Simulation summary

When TiNb4MoSn2 (P-4m2) is calculated with isotropic Eliashberg theory in PBEsol, the superconducting temperature by isotropic Eliashberg theory is 19.7 K.